Simulation summary

bixbyite In2O3 (Ia-3), Ga on In's site next to N on O's site, charge +3, spin 1, on the In site with 6 O at a mean 2.19 Å, about C1 symmetry, nucleus: In with 6 O at 2.09 to 2.48 Å, 3.36 Å from the atom with the most spin | HSE06 (remark: the ground state is unsure; the isotropic part lacks core polarization) | A_iso(¹¹⁵In) 1.91 MHz | anisotropic ¹¹⁵In hyperfine interaction constant b (A∥ = a + 2b) 2.76 MHz